Computed values

When Hf₆BiSb (P6̄m2, #187) is calculated with PET-OMat-S (machine-learned potential), the atomic volume is 22.3 Å^3/atom.